DFT results

Compound & Symmetry & Case & Theory & Remark & Result \\
\hline
alpha-Al$_{2}$O$_{3}$ & R$\bar{3}$c & Ga$_{\mathrm{Al}}$ defect, q = 0 & r²SCAN & - & Bader charge of Al (one atom 3.5 Å from the defect's centre) 2.52 e; Bader charge of O (mean over 3 atoms 5.0 Å from the defect's centre) -1.68 e \\
w-AlN & - & H$_{\mathrm{i}}$–V$_{\mathrm{N}}$ pair, charge +2, atom: Al with 3 N at 1.83 to 1.84 Å, 2.0 Å from the defect & r²SCAN & the H fills the vacancy & Bader charge of Al (ground state) 2.36 e; change in the Bader charge of Al (from the perfect crystal) -0.04 e \\
pristine RuAl (110) facet & - & surface Al atom (bonded to 6 Ru and 4 Al, and to Ga of the adsorbate; 0.1 Å below the adsorbate-free surface's top heavy atom) beside intact adsorbed GaEt3, coverage = 1.00/nm2 & r²SCAN on r²SCAN+rVV10 geometries & partly dissociated, with a bond stretched by over 18%; at best metastable, as a reacted form is lower & Bader charge of Al (ground state) 1.81 e; Bader charge of Al (with the core hole, counting its charge) 0.29 e \\